Simulation summary

crystal  space group  system  theory  remark  result
gallium lutetium oxide (GaLu3O6)  No. 8  -  MACE-MPA-0 (machine-learned potential)  -  bulk modulus B0 62 GPa
Ge7C  Amm2  -  DFT (PBEsol)  -  ΔEf 0.33 eV atom⁻¹
Y2In3N5  I4/mmm  -  PET-OMat-S (machine-learned potential)  -  ΔEf -0.56 eV atom⁻¹
ordered Mg0.25Zn0.75O  No. 156  -  MACE-MPA-0 (machine-learned potential)  without LO-TO splitting  highest-frequency Γ mode without LO–TO splitting 544 cm-1
ordered Sn0.75Si0.25S2  No. 164  in the Sn3SiSe8 lattice  hybrid DFT (HSE06)  -  calculated energy gap 1.40 eV
lanthanum orthotantalate  No. 14  -  AM05  -  directionally averaged hole effective mass (harmonic mean) 2.158 m₀
ordered Zr0.25Ti0.75O2  No. 8  at p = 20 GPa  GFN1-xTB (tight binding)  doubtful  electron effective mass 1.72 m₀
Ca2Zr2Se3Te3  Amm2  -  PET-OMat-S (machine-learned potential)  -  mean atomic volume 32.6 Å3/atom